formula & space group & case & method & remark & result \\
\hline
diamond-cubic Ge & Fd-3m & substitutional Er atom, charge state +1, off-center Er, free-carrier scattering neglected, defect concentration 1×10²⁰ cm⁻³ & r²SCAN + T-matrix and Boltzmann transport & this method missed its lab check on dopants that give free carriers; rough, as its electronic state depends on the k-points; sensitive to a small gap between the defect's levels; its structure depends on the supercell's size & reduction of the lattice thermal conductivity at 300 K 61 %; added thermal resistivity at 300 K 26 m K/kW \\
bixbyite In$_2$O$_3$ & - & $\mathrm{Co_{In}}$, on In bonded to 6 O at 2.18 Å on average, magnetization 3 μB per cell at charge +1 and 4 μB per cell at charge 0, not the lowest-energy form at charge +1 & r²SCAN & a lower electronic state was found; the spin is unsure; such energies were too low in their lab check & vertical emission energy if radiative (electron capture at charge +1) 0.11 eV \\
reaction Al(CH$_3$)$_3$* → Al(CH$_3$)$_2$* + CH$_3$* on Al/Rh-terminated RhAl(110) precovered with 5.9 Cl per nm² & - & supercell area of 1.01 nm² & rev-vdW-DF2 & the layer rearranges into a higher form than its reference, and a lower one may exist & Al-C distance in the transition state (breaking bond) 2.48 Å; magnitude of the transition state's imaginary frequency (rigid slab) 45 cm-1; net Bader charge on the adsorbate in the transition state 0.41 e; zero-point correction to the forward barrier -0.02 eV \\
gas-phase dissociative ionization e⁻ + Ni(OH)(iPr-amd) → Ni(OH)⁺ + iPr-amd + 2 e⁻ & - & iPr-amd: N,N'-diisopropylacetamidinato & PBE0-D3(BJ)//ωB97X-D3(BJ) & not checked against measurements & thermochemical threshold energy at 0 K 12.07 eV \\
m-Hf$_{0.5}$Zr$_{0.5}$O$_2$ (-111) slab in vacuum (P21/c, 6 cation layers) & - & In-doped on Hf sites, 2 In and 1 O vacancy per 44 Å² cell, Hf and Zr alternating by plane, bare, dopants in the outermost cation layer & LDA on r²SCAN+rVV10 geometries & the same calculation in r2SCAN+rVV10 missed its lab check & segregation energy from the film's middle (negative if favorable) -0.971 eV per In \\
Si(111) with one CH$_3$ on each top-layer Si atom & - & one impact of a neutral 25 eV Ar atom, θ = 0°, impact point 0.1 Å from the uppermost Si atom, impact parameters 0.96 Å and 0.99 Å to two H atoms at +2.3 Å and +2.3 Å relative to the top, T$_s$ = 0 K & r²SCAN molecular dynamics & one trajectory, not a mean & kinetic energy of the atoms that stay (at the run's end, after 366 fs) 4.41 eV; gain in potential energy (at the run's end, after 366 fs) 10.15 eV; energy carried off by the damping that stands for the surrounding solid (at the run's end, after 366 fs) 10.25 eV \\
OH-functionalized amorphous SiO$_2$ at 4.1 OH/nm² & - & etch step (*O)2SiF2 + H(g) → (*O)SiHF2 + *O• (H• breaking the Si-O back bond, from the Si side; once the site has reacted with 1 HF), 1.45 nm² cell, site where one silicon atom initially has bonds of 1.57 and 1.58 Å to fluorine and 1.60 and 1.61 Å to oxygen and loses the 1.61 Å bond & RPBE//r²SCAN+rVV10 & not checked against measurements; its electronic state is in doubt; one patch of a glass that a learned potential made; one site of one small amorphous model; other bonds change too; the surface is metastable, as it has a lower form & reaction energy (from the separated reactants to the product) 1.55 eV \\
TiO$_2$(001) (anatase, hydroxylated, terminal OH at 4.7 nm⁻²) & - & O atom (bonded to Mo) of intact adsorbed MoO2Cl2, at a coverage of 0.78/nm² & PBEsol ΔSCF on r²SCAN+rVV10 geometries & its lab check passed, but had no case like this; the real surface's full reconstruction is left out & core-level O 1s binding energy (from the vacuum level of the adsorbate-free surface, calibrated to one measured line) 537.10 eV; core-level O 1s binding-energy shift (relative to the substrate's own line) 1.42 eV \\
gas-phase formation of BClI$_2$ and HCl from BCl$_2$I and HI by protonolysis & - & - & PW6B95-D3(BJ)//ωB97X-D3(BJ) & - & reaction enthalpy at 298 K 25.5 kJ/mol \\
cubic zinc telluride ZnTe & F-43m, no. 216 & under [111] uniaxial tensile stress & r²SCAN & - & transverse strain (along [1-10], at 1% tensile strain) -0.2 %; transverse strain (along [1-10], at 2.5% tensile strain) -0.5 %; transverse strain (along [1-10], at 5% tensile strain) -1.0 %; transverse strain (along [1-10], at 7.5% tensile strain) -1.4 %; transverse strain (along [1-10], at 10% tensile strain) -1.6 %; transverse strain (along [1-10], at 12.5% tensile strain) -1.8 % \\
Si2Cl6 adsorbed on Si/Ti-terminated C54-TiSi2(131) (axes a < b < c) & - & - & rev-vdW-DF2 & - & shortest bond from adsorbate Cl to surface Ti 2.61 Å; longest Cl-Si bond length within the adsorbate 2.11 Å; Si-Si bond length within the adsorbate 2.37 Å \\
α-Al$_2$O$_3$ (0001) (hydroxylated, bridging OH: 15.3 nm⁻²) & - & Cl atom (in Cl2Sb; bonded to Sb; accepting an H bond from O; one of 2 alike) of the adsorbed product of the step O-H* + SbCl3 → O-SbCl2* + HCl, at a coverage of 0.73/nm² & r²SCAN ΔSCF on r²SCAN+rVV10 geometries & its lab check passed, but had no case like this; the product may have lower forms; less sure, as electrons probably drifted into a level that the hole pulls down & core-level Cl 2p3/2 binding energy (from the vacuum level of the adsorbate-free surface, calibrated to one measured line) 202.57 eV \\
fluorinated (-111) surface of monoclinic HfO$_2$ with 18.3 F atoms per nm² & - & surface Hf atom (bonded to 4 F and 4 O; 2.2 Å below the adsorbate-free surface's top heavy atom) beside intact adsorbed HNMe2, at a coverage of 0.76/nm² & r²SCAN+rVV10 & the surface is metastable, as it has a lower form; a bond of the surface opens & shortest bond length Hf-F 1.89 Å; longest bond length Hf-F 2.23 Å; shortest bond length Hf-O 2.11 Å; longest bond length Hf-O 2.37 Å \\
gaseous SiHClBr & - & name: bromochlorosilyl radical & binary-encounter-Bethe (BEB) theory on G0W0 levels//ωB97X-D3(BJ) & not checked against measurements & total electron-impact ionization cross section at 70 eV 11.3 Å²; total electron-impact ionization cross section at 100 eV 10.5 Å²; total electron-impact ionization cross section at 200 eV 7.85 Å²; total electron-impact ionization cross section at 500 eV 4.37 Å²; total electron-impact ionization cross section at 1000 eV 2.59 Å² \\
vitreous Si$_2$N$_2$O & - & reaction Si-O + H2S → Si-SH + H-O of one molecule with one Si-O bond, at a typical Si–O–Si linkage of 114°, breaking bond 1.64 Å, target Si bonded to 1 O and 3 N, leaving O to 2 Si & rev-vdW-DF2 on r²SCAN+rVV10 geometries & the same calculation in r2SCAN+rVV10 missed its lab check on reaction energies; a learned potential made the glass; other bonds change too; the attacked bond doesn't fully break & reaction energy (from the free gas and the empty glass, negative if favourable) 2.61 eV \\
layered hexagonal (held flat) ZnO with S on 2.08% of the anion sites & - & stress-free, Zn48O47S cell & HSE06 on r²SCAN+rVV10 geometries & this method missed its lab check & calculated band gap (counting any defect levels) 2.43 eV \\